r2SCAN+D3(BJ) run on AsF₃ (Ama2) finished: median energy of the optical transitions = 9.924 eV
HSE06+BSE run on BiAlO₃ (R3m) finished: median energy of the optical transitions = 6.666 eV
SCAN+rVV10 run on wolframite-type GaTaO4 (P2/c) finished: median energy of the optical transitions = 8.859 eV
DFT-PBEsol run on Sr₃PSb (Pmmn) finished: median energy of the optical transitions = 2.930 eV
DFT-r2SCAN run on ordered Si₀.₅Ge₀.₅O₂ (I4̄) finished: median energy of the optical transitions = 12.54 eV
AK13 run on ordered Hf₀.₅Zr₀.₅S₃ (Pm) finished: median energy of the optical transitions = 5.821 eV
TPSS run on SnSeTe (I2₁2₁2₁) finished: median energy of the optical transitions = 3.900 eV
DFT (LDA) run on ScPbIO₆ (P312) finished: median energy of the optical transitions = 6.980 eV
rSCAN run on Mg2HgO3 (P2/m) finished: median energy of the optical transitions = 5.966 eV
rev-vdW-DF2 run on N (C222₁), at 2 GPa finished: median energy of the optical transitions = 10.45 eV
DFT-PBEsol run on chalcopyrite AgGaSe2 (I-42d), +2.25% shear strain between [001] and [110] finished: median energy of the optical transitions = 3.755 eV, energy relative to the unstrained cell = 0.898 meV/atom, shear stress = 0.517 GPa
HSE06+BSE run on rhombohedral AgBiSe₂ finished: median energy of the optical transitions = 2.694 eV
r2SCAN+rVV10 run on ordered Cd₀.₅Mg₀.₅Se (Pmmn), keeping the PbMgSe₂ lattice finished: median energy of the optical transitions = 3.876 eV
DFT-r2SCAN run on Sr₃WSe₆ (C2/m) finished: median energy of the optical transitions = 1.042 eV
DFT-r2SCAN run on In₂AlPAs₂ (Pm), keeping the In₂GaPAs₂ lattice finished: median energy of the optical transitions = 4.340 eV
GW (G0W0@HSE06) run on LaSeO (Cmce) finished: median energy of the optical transitions = 7.436 eV
DFT-PBEsol run on ordered Sn₀.₂₅Ge₀.₅Si₀.₂₅S₂ (P4̄), keeping the SnGe₂SiSe₈ lattice finished: median energy of the optical transitions = 5.211 eV
DFT-r2SCAN run on La₄GeZrO₁₀ (Amm2), keeping the La₄HfZrO₁₀ lattice finished: median energy of the optical transitions = 8.586 eV
DFT-PBEsol run on ordered MgS₀.₂₅Se₀.₅Te₀.₂₅ (Aem2) finished: median energy of the optical transitions = 5.710 eV, energy relative to the I-42m order = 5.573 meV/atom
DFT-PBEsol run on KAlSe₂ (I4/mcm), +2.4% (001) biaxial strain finished: median energy of the optical transitions = 5.809 eV, energy relative to the unstrained cell = 4.683 meV/atom, mean in-plane stress, positive in tension = 1.204 GPa
r2SCAN+D3(BJ) run on SNF (P4̄2₁c), at 3 GPa finished: median energy of the optical transitions = 8.836 eV
TPSS run on MgTe (Fm-3m), +1% uniaxial strain along [001] finished: median energy of the optical transitions = 4.384 eV, energy relative to the unstrained cell = 0.674 meV/atom, uniaxial stress, positive in tension = 0.807 GPa
r2SCAN+rVV10 run on HfSn₂PtS₈ (P3m1), +3.6% (0001) biaxial strain finished: median energy of the optical transitions = 4.433 eV, energy relative to the unstrained cell = 29.82 meV/atom, mean in-plane stress, positive in tension = 5.824 GPa
DFT-PBEsol run on Y2S2Te (I4/mmm), on the lattice of Bi2S2Te finished: median energy of the optical transitions = 3.400 eV